Computed values

gaseous PCl2(NHtBu), name: (tert-butylamino)dichlorophosphine by ωB97M-V//ωB97X-D3(BJ) => P-centred 3p character of the orbital holding the additional electron in the fragmented anion 68 %, Cl-centred 3p character of the orbital holding the additional electron in the fragmented anion 15 %, N-centred 2p character of the orbital holding the additional electron in the fragmented anion 11 %, square root of the mean-square radius of the fragmented anion's excess-electron orbital 2.0 Å